Simulation summary

When Mg₂FeRuO₆ (R3) is calculated with r2SCAN+U, the O c-axis RMS displacement at 298 K is 0.073 Å and the O RMS displacement ⊥ c at 298 K is 0.069 Å.

When ZnAl₄S₇ (Pmn2₁) is calculated with r2SCAN+rVV10, the r.m.s. amplitude of vibration of zinc parallel to the a axis at 298 K is 0.110 Å, the b-axis RMS displacement of Zn at 298 K is 0.175 Å, the Zn c-axis RMS displacement at 298 K is 0.106 Å, the r.m.s. amplitude of vibration of aluminum parallel to the a axis at 298 K is 0.102 Å, the b-axis RMS displacement of Al at 298 K is 0.104 Å and the Al c-axis RMS displacement at 298 K is 0.097 Å.

When Cu₂CdSnTe₃S (Cm) is calculated with r2SCAN+rVV10, the r.m.s. amplitude of vibration of sulfur parallel to the a axis at 298 K is 0.110 Å, the b-axis RMS displacement of S at 298 K is 0.115 Å and the S c-axis RMS displacement at 298 K is 0.106 Å.

We ran r2SCAN+U on Mg₂CrWO₆ (P1) and found that its r.m.s. amplitude of vibration of tungsten parallel to the a axis at 298 K is 0.051 Å, its b-axis RMS displacement of W at 298 K is 0.051 Å, its W c-axis RMS displacement at 298 K is 0.051 Å, its r.m.s. amplitude of vibration of oxygen parallel to the a axis at 298 K is 0.068 Å, its b-axis RMS displacement of O at 298 K is 0.068 Å and its O c-axis RMS displacement at 298 K is 0.071 Å.

We ran r2SCAN+rVV10 on CdSnSbP (I2₁2₁2₁) and found that its r.m.s. amplitude of vibration of cadmium parallel to the a axis at 298 K is 0.139 Å, its b-axis RMS displacement of Cd at 298 K is 0.133 Å, its Cd c-axis RMS displacement at 298 K is 0.139 Å, its r.m.s. amplitude of vibration of tin parallel to the a axis at 298 K is 0.114 Å, its b-axis RMS displacement of Sn at 298 K is 0.110 Å and its Sn c-axis RMS displacement at 298 K is 0.106 Å.

We ran r2SCAN on BaP2O6 (P212121) and found that its r.m.s. amplitude of vibration of oxygen parallel to the a axis at 298 K is 0.105 Å, its b-axis RMS displacement of O at 298 K is 0.109 Å and its O c-axis RMS displacement at 298 K is 0.114 Å.

When CaNb₃O₈ (Cm) is calculated with r2SCAN, the r.m.s. amplitude of vibration of calcium parallel to the a axis at 298 K is 0.078 Å, the b-axis RMS displacement of Ca at 298 K is 0.079 Å, the Ca c-axis RMS displacement at 298 K is 0.083 Å, the r.m.s. amplitude of vibration of niobium parallel to the a axis at 298 K is 0.069 Å, the b-axis RMS displacement of Nb at 298 K is 0.069 Å and the Nb c-axis RMS displacement at 298 K is 0.073 Å.

We ran r2SCAN+U on Zn₂NiV₃O₈ (C2) and found that its r.m.s. amplitude of vibration of vanadium parallel to the a axis at 298 K is 0.068 Å, its b-axis RMS displacement of V at 298 K is 0.064 Å, its V c-axis RMS displacement at 298 K is 0.065 Å, its r.m.s. amplitude of vibration of oxygen parallel to the a axis at 298 K is 0.073 Å, its b-axis RMS displacement of O at 298 K is 0.072 Å and its O c-axis RMS displacement at 298 K is 0.072 Å.

We ran r2SCAN+rVV10 on Ba₂BiMnS₅ (Cmc2₁) and found that its r.m.s. amplitude of vibration of manganese parallel to the a axis at 298 K is 0.092 Å, its b-axis RMS displacement of Mn at 298 K is 0.112 Å, its Mn c-axis RMS displacement at 298 K is 0.122 Å, its r.m.s. amplitude of vibration of sulfur parallel to the a axis at 298 K is 0.103 Å, its b-axis RMS displacement of S at 298 K is 0.120 Å and its S c-axis RMS displacement at 298 K is 0.121 Å.

When TiTaV2O6 (P1) is calculated with r2SCAN+U, the r.m.s. amplitude of vibration of titanium parallel to the a axis at 298 K is 0.064 Å, the b-axis RMS displacement of Ti at 298 K is 0.063 Å, the Ti c-axis RMS displacement at 298 K is 0.064 Å, the r.m.s. amplitude of vibration of tantalum parallel to the a axis at 298 K is 0.058 Å, the b-axis RMS displacement of Ta at 298 K is 0.058 Å and the Ta c-axis RMS displacement at 298 K is 0.056 Å.

When AgGeSiP₃ (Cm) is calculated with r2SCAN, the r.m.s. amplitude of vibration of silicon parallel to the a axis at 298 K is 0.081 Å, the b-axis RMS displacement of Si at 298 K is 0.086 Å, the Si c-axis RMS displacement at 298 K is 0.085 Å, the r.m.s. amplitude of vibration of phosphorus parallel to the a axis at 298 K is 0.084 Å, the b-axis RMS displacement of P at 298 K is 0.096 Å and the P c-axis RMS displacement at 298 K is 0.086 Å.

We ran r2SCAN on Sr₂YMnS₅ (Cmc2₁) and found that its r.m.s. amplitude of vibration of manganese parallel to the a axis at 298 K is 0.092 Å, its b-axis RMS displacement of Mn at 298 K is 0.122 Å, its Mn c-axis RMS displacement at 298 K is 0.118 Å, its r.m.s. amplitude of vibration of sulfur parallel to the a axis at 298 K is 0.097 Å, its b-axis RMS displacement of S at 298 K is 0.119 Å and its S c-axis RMS displacement at 298 K is 0.116 Å.

When Ag₂MgCr₂O₈ (Amm2) is calculated with r2SCAN, the r.m.s. amplitude of vibration of silver parallel to the a axis at 298 K is 0.138 Å, the b-axis RMS displacement of Ag at 298 K is 0.131 Å, the Ag c-axis RMS displacement at 298 K is 0.121 Å, the r.m.s. amplitude of vibration of magnesium parallel to the a axis at 298 K is 0.103 Å, the b-axis RMS displacement of Mg at 298 K is 0.190 Å and the Mg c-axis RMS displacement at 298 K is 0.113 Å.

We ran r2SCAN+U on LiYMo₃O₈ (P3m1) and found that its O c-axis RMS displacement at 298 K is 0.083 Å and its O RMS displacement ⊥ c at 298 K is 0.081 Å.

We ran r2SCAN+U on FeNbO₃F (P2₁/m) and found that its r.m.s. amplitude of vibration of iron parallel to the a axis at 298 K is 0.097 Å, its b-axis RMS displacement of Fe at 298 K is 0.104 Å, its Fe c-axis RMS displacement at 298 K is 0.068 Å, its r.m.s. amplitude of vibration of niobium parallel to the a axis at 298 K is 0.067 Å, its b-axis RMS displacement of Nb at 298 K is 0.056 Å and its Nb c-axis RMS displacement at 298 K is 0.064 Å.